Calculated properties

| formula | symmetry | case | functional | result |
|---|---|---|---|---|
| orthorhombic Cd2Zn3Se3S2 | Cmc21 | - | r²SCAN | shear modulus 24 GPa; modulus of elasticity in tension 63 GPa |
| tetragonal NiPt2Sn6 | I4/mmm | - | r²SCAN | bulk modulus B 102 GPa |
| trigonal KTa6Se8 | P-3 | - | r²SCAN | shear modulus 54 GPa; modulus of elasticity in tension 135 GPa |
| Ta3Ru12Ga10Ge | Amm2 | - | r²SCAN | formation enthalpy -0.5 eV atom⁻¹ |
| rhombohedral MgAl4As4S | R3m | - | the study of doping limits (r2SCAN, against HSE06's band edges) | VBM-referenced Fermi energy at the hole-doping limit 0.00 eV; depth of the n-type pinning level below the bottom of the conduction band 0.06 eV; larger of the doping-limit offsets EC − E_lim(n) and E_lim(p) − EV 0.06 eV |
| rhombohedral LiScS2 | R-3m | - | r²SCAN | bulk modulus B 59 GPa |
| orthorhombic BaSr3B8S16 | P222 | - | HSE | calculated VBM–CBM gap 3.4 eV |
| monoclinic Zn24S23 | Cm | - | r²SCAN | formation enthalpy -0.9 eV atom⁻¹ |
| monoclinic RbZn2GaSe3S | C2/c | As substituting for Se | the study of a defect (r2SCAN, against HSE06's band edges, with one trapped carrier's self-interaction removed) | defect formation enthalpy at mid-gap EF under the growth conditions most favourable to the defect 1.05 eV; photon energy at the acceptor emission maximum 1.00 eV |
| rhombohedral CaNi4O8 | R-3m | (01-12)-oriented surface | r2SCAN+U+rVV10 | E_surf 1.1 J m-2 |
| Ni13Cu2Ge5 | P4/m | (001) surface, slab: large | RPBE | E_ads(H) from RPBE -0.63 eV; E_ads(Cl) from RPBE -1.72 eV; RPBE adsorption energy difference E_ads(H) − E_ads(Cl) 1.09 eV |
| LaPtCd2 | Cmcm | - | r2SCAN+rVV10 | formation enthalpy -0.7 eV atom⁻¹ |